First-principles data

When a Lu dopant on a Ca site in CaV2O5 (#11) (1 in 4) is calculated with r²SCAN, the substitution energy is -0.38 eV. We ran optB88-vdW on Rh substituting for Co in Co4SnSb12 (Im-3) (1 in 8) and found that its density of states within about 0.4 eV of the Fermi level is 0.383 states/eV per atom. We ran HSE on a (1 0 1) slab of FeRh3Al2 (#123) (8.4 Å film) (remark: doubtful: it includes the strain energy of another functional's geometry) and found that its surface energy is 2.48 J/m2. We ran GGA-PBEsol on a Sc dopant on a Ti site in TiS (#187) (1 in 18) and found that its substitution energy is -0.16 eV. When a (0 1 0) slab of VWMo2Si8 (#35) (3.9 Å film) is calculated with r²SCAN, the mean distance to the nearest neighbour is 2.462 Å, the distance between the film's outermost nuclei is 2.440 Å and the shortest distance between two atoms is 2.402 Å. When a neutral O interstitial in BaSrSe2O6 (R-3) (30-atom cell) is calculated with HSE, the largest shift of a host atom is 0.716 Å. We ran r²SCAN+SOC on PtCu6Zn (#123) and found that its density of states within about 0.4 eV of the Fermi level is 0.271 states/eV per atom. We ran PET-MAD-S 1.6 (machine-learned potential) on a (11-20) slab of Y4PtZn2Al (#166) (7.5 Å film) and found that its surface energy is 1.13 J/m2. When Ca2LaZn3 (P4/mmm) is calculated with BEEF-vdW, the density of states within about 0.2 eV of the Fermi level is 0.821 states/eV per atom. When a neutral vacant Ir site in IrCu2Al9 (#123) (48-atom cell) is calculated with optB88-vdW, the density of states within about 0.4 eV of the Fermi level is 0.336 states/eV per atom. We ran LDA on a (1 0 1) slab of Mg2TiAu3 (#123) (9.1 Å film) (remark: doubtful: it includes the strain energy of another functional's geometry) and found that its surface energy is 1.80 J/m2. When an isolated sheet of Pb2SBr2 (#63) (2 layers) is calculated with HSE, the electron affinity is 3.04 eV. We ran GGA-PBEsol on Rh4Co6NiRu (#2) and found that its density is 10.81 g/cm³, its mean distance to the nearest neighbour is 2.477 Å, its lattice constant a is 4.437 Å, its lattice constant b is 5.175 Å, its lattice constant c is 6.722 Å and its mean distance from Ni to its 12 nearest neighbours is 2.595 Å. We ran r²SCAN on BaZrSn2O7 (C2) and found that its volume is 16.1 Å³/atom. When a neutral N vacancy in Sc3ZnN (Imma) (30-atom cell, from the pure elements) is calculated with N12 (remark: doubtful: it includes the strain energy of another functional's geometry), the defect formation energy is 4.09 eV. We ran LDA on a (0 0 1) slab of BiAlTe3 (#11) (21.4 Å film) (remark: doubtful: it includes the strain energy of another functional's geometry) and found that its surface energy is 0.40 J/m2. We ran r²SCAN on a neutral Cr vacancy in CrAuF6 (R-3) (32-atom cell) and found that its largest spin moment on one atom is 1.861 μB. We ran HSE on a (1 1 0) slab of WRu2Ga (#123) (4.2 Å film) and found that its work function is 4.92 eV. We ran LDA on a Cd dopant on a Pd site (site 1 of 6) in Co4Pd3 (#156) (16.7% Cd) and found that its density of states within about 0.4 eV of the Fermi level is 1.156 states/eV per atom, its spin polarisation near the Fermi level is -60.86 %, its net spin moment of the cell is 15.25 μB and its largest spin moment on one atom is 1.914 μB. When a Ga dopant on a Si site in tetragonal YSi2 (1 in 36) is calculated with HSE, the substitution energy is -0.43 eV. We ran vdW-DF2 on Cs2CaMnF6 (#225) and found that its largest spin moment on one atom is 4.552 μB. We ran r²SCAN on Ti3NbAl6Pt6 (#25) and found that its density is 10.61 g/cm³, its mean distance to the nearest neighbour is 2.638 Å, its lattice constant a is 3.898 Å, its lattice constant b is 8.062 Å, its lattice constant c is 7.816 Å and its mean distance from Nb to its 12 nearest neighbours is 2.812 Å. We ran r²SCAN+SOC on a (1 1 0) slab of MgScZr2 (#99) (6.7 Å film) and found that its work function is 3.50 eV. When TaNbMnRu3 (#139) is calculated with r²SCAN, the volume is 15.3 Å³/atom. When a (1 0 0) slab of YInSe3 (#11) (7.0 Å film) is calculated with HSE12, the electron affinity is 3.32 eV. When LaRhPd2Al4 (#166) is calculated with SG4, the density of states within about 0.4 eV of the Fermi level is 0.494 states/eV per atom. When Rb2KTcO4 (#82) is calculated with OFR2, the calculated band gap is 0.93 eV. We ran HSE on a neutral I vacancy in a sheet of CoTeI (36-atom cell) and found that its calculated gap between filled and empty levels is 0.000 eV. We ran GGA-PBEsol on MgAlNO (#29) and found that its static permittivity is 7.5. When a Cl dopant on an O site (site 1 of 2) in 6H-BaRuO3 (#194) (1 in 18) is calculated with r²SCAN, the lattice constant a is 5.767 Å, the lattice constant c is 14.24 Å, the mean distance from the doped site to its 2 nearest neighbours is 2.394 Å and the change in volume per atom is 3.383 %. We ran r²SCAN on a Pb dopant on a Bi site in Pd6CuBi (#123) (1 in 4) and found that its lattice constant a is 4.037 Å, its lattice constant c is 7.680 Å, its mean distance from the doped site to its 12 nearest neighbours is 2.861 Å and its change in volume per atom is -0.272 %. When a thin film exposing the (001) face of Hf2CoNi6 (about 12 Å thick (on the ordered crystal's own axes), with Ru for the outermost Ni) is calculated with HSE, the calculated band gap is 0.00 eV.